First-principles data

crystal & symmetry & case & method & remark & result \\
\hline
N on C's site with added H near the interface of SiO2 on 4H-SiC(11-20) & - & 2.4 Å deep in the 4H-SiC, measured from interface 1 & TASK & one site in one model; a metastable level in HSE06; the passivant doesn't stay bonded at the defect; its depth differs with its charge; the same calculation in HSE06 missed its lab check & position of the +2/+1 charge transition level relative to the valence-band maximum of 4H-SiC 0.11 eV \\
cubic ruthenium (Ru) & Fm-3m, #225 & under uniaxial tension along [100], all other stress components relaxed & r2SCAN & - & lowest vibrational frequency of a small supercell strained 5% in tension (rigid translations removed, imaginary shown as negative) 2.37 THz \\
an isolated pair of neutral Ar and Rb atoms & - & lowest electronic state found, relative to the separate atoms & scalar-relativistic ωB97M-V & not checked against measurements & potential energy of interaction with the atoms 0.2 Å apart 12077.6 eV; potential energy of interaction with the atoms 0.25 Å apart 7388.2 eV; potential energy of interaction with the atoms 0.3 Å apart 4826.2 eV; potential energy of interaction with the atoms 0.35 Å apart 3343.6 eV; potential energy of interaction with the atoms 0.4 Å apart 2417.1 eV; potential energy of interaction with the atoms 0.45 Å apart 1744.1 eV \\
the gas-phase reaction Ti(NMe2)3(OEt) → TiH(NMe2)3 + MeCHO & - & - & CCSD(T)//PBE0-D3(BJ) & not checked against measurements; the saddle lies below the separated products & single-step enthalpy barrier at 298 K 223.4 kJ mol⁻¹ \\
polar orthorhombic (Pca21) HfO2 with La on 6.25% of the cation sites and Nb on 6.25% of the cation sites & - & (001) film at +2% biaxial strain, one quasi-random Hf28La2Nb2O64 cell, single domain, axis 1 the long one and 3 along the polarization as counted from fluorite & r2SCAN+rVV10 & not checked against measurements & C44 84 GPa; C55 62 GPa; C66 99 GPa \\
gaseous CuCp(C2Me2) & - & name: (2-butyne)(cyclopentadienyl)copper & ωB97X-D3(BJ) & - & zero-point energy E$_{ZP}$ 4.622 eV \\
hexagonal gallium arsenide (GaAs) & P6$_{3}$mc, #186 & I3 (T2) fault on the (0001) plane & r2SCAN & not checked against measurements & fault energy per unit area -57.2 mJ/m²; unrelaxed fault energy -55.2 mJ/m² \\
diamond cubic Si & Fd-3m & As on Si's site next to Pt on Si's site, charge -1, spin 1, about C3v symmetry, nucleus: As with 3 Si at 2.37 Å and 1 Pt at 2.42 Å, part of the defect, 2.42 Å from the atom with the most spin & DD-PBE0 on HSE06 geometries & the ground state is unsure; sensitive to the k-mesh; the isotropic part lacks core polarization & isotropic part of the ⁷⁵As hyperfine interaction -37.6 MHz; axial hyperfine interaction parameter b for ⁷⁵As (where A∥ = a + 2b) -1.05 MHz \\
the reaction ScCp2* → Sc(Cp)* + (Cp)* on Al/Sc-terminated Al3Sc(111) & - & - & harmonic transition-state theory on RPBE//rev-vdW-DF2 & - & log10(k$_{f}$/s⁻¹) at 200 °C 8.2; log10(k$_{f}$/s⁻¹) at 300 °C 9.0; log10(k$_{f}$/s⁻¹) at 400 °C 9.6; log10 of the reverse rate constant in s⁻¹ at 300 °C, per site at unit coverages 6.4 \\
clean (110) facet of W & - & (cyclopentadienyl)tris(dimethylamido)hafnium adsorbed on a full inhibitor layer of butanethiol (bound by BuSH → C4H9* + S* + ½ H2; 2.7 per nm²), 1.48 nm² periodic slab, gas held at 10 Pa & transition-state theory on rev-vdW-DF2//r2SCAN+rVV10 & not checked against measurements; with estimated vibrations & log10 θ$_{mol}$,eq (fractional, non-reactive) at 250 °C -8.3 \\
freestanding ZrO$_{2}$ membrane with (001) faces and 6 cation layers, derived from the polar oIII polymorph (Pca2_1) & - & clean slab at +1.5% equibiaxial strain, polar axis along [001], surfaces named for the initial (as-cut) polarization direction & HSE06 on r2SCAN+rVV10 geometries & not checked against measurements; the film left that phase as it relaxed, and what it became depends on the search & (E$_{slab}$ − N·E$_{bulk}$)/(2A), with E$_{bulk}$ at the same strain as the slab 1.333 J/m^2; relative energy (unstrained monoclinic P21/c bulk taken as zero) 467.9 meV per cation; vacuum level offset ΔE$_{vac}$ (positive polar face minus negative polar face) -0.01 eV \\
platinum cluster (n = 6) on a bare TiN(111) substrate with an titanium-terminated surface & - & lowest-energy geometry found, no chemical reaction with the support & RPBE & the same calculation in r2SCAN+rVV10 missed its lab check; a larger cell may hold a lower, longer shape; the slab's magnetism may be an artefact; a cluster came too near its periodic image & per-atom dissociation energy of the supported cluster into isolated adatoms 0.02 eV; energy cost of splitting off one atom as an isolated adatom -0.35 eV; energy per atom relative to the bulk metal -1.36 eV; average binding energy per atom of the supported cluster, free-atom reference (positive = bound) 6.19 eV; reaction energy for dissociation into adsorbed fragments of 4 and 2 atoms -0.23 eV; reaction energy for dissociation into adsorbed fragments of 3 and 3 atoms -0.17 eV \\